Mo occupying Ru sites at the coincidence-lattice interface of RuAl(110) against Si-terminated SiC(111) of the 3C polytype, substituting for Ru 1.1 Å from the interface plane, one solute atom per 1.64 nm², matched at 13:20 surface cells, rotated by 16.1°, SiC strained by 0.8% and -1.3%
functional: r2SCAN
remark: not checked against measurements; an idealized interface, with no sites tried inside the SiC; the host has moments that may be an artifact
segregation energy from a substitutional site in bulk RuAl (negative if bound): 0.04 eV

P substituting for Al at the coincidence interface of RuAl(110) with Ti(0001), one solute atom per 1.26 nm², matched at 10:18 surface cells, rotated by 5.3°, Ti strained by -2.2% and -4.2%
functional: RPBE
remark: not checked against measurements; an idealized interface, with no sites tried inside the Ti
segregation energy from a substitutional site in bulk RuAl (negative if bound) (most stable site): -0.18 eV

Mn substituting for Ru at the Σ9 (221)[1-10] symmetric tilt grain boundary in CsCl-type RuAl, substituting for Ru 1.3 Å from the boundary plane, one solute atom per 0.80 nm²
functional: r2SCAN
remark: not checked against measurements
segregation energy from a substitutional site in bulk RuAl (negative if bound): -0.25 eV

Mo on the Ru site at the coincidence interface between RuAl(110) and O-terminated α-quartz SiO$_2$(0001), substituting on the most open Ru site, one solute atom per 1.26 nm², matched at 10:6 surface cells, rotated by 0°, SiO2 strained by 1.1% and -1%
functional: r2SCAN
remark: not checked against measurements; an idealized interface, with no sites tried inside the SiO2; the partner has distorted; may not be fully relaxed; the host has moments that may be an artifact; the interface was relaxed in a higher electronic state
segregation energy from a substitutional site in bulk RuAl (negative if bound): -0.91 eV

W in place of Ru at the RuAl(110) / TaN(0001) (WC-type, Ta-terminated) coincidence interface, one solute atom per 1.51 nm², matched at 6:10 surface cells, rotated by 24.7°, TaN strained by 1.6% and -0.5%
functional: PBEsol
remark: not checked against measurements; an idealized interface, with no sites tried inside the TaN
segregation energy from a substitutional site in bulk RuAl (negative if bound) (most stable site): -0.11 eV

Mn substituting for Al at the coincidence interface of RuAl(110) with N-terminated TiN(111), one solute atom per 1.64 nm², matched at 13:21 surface cells, rotated by 11.3°, TiN strained by 1.7% and -1.2%
functional: r2SCAN
remark: not checked against measurements; an idealized interface, with no sites tried inside the TiN
segregation energy from a substitutional site in bulk RuAl (negative if bound) (most stable site): -0.15 eV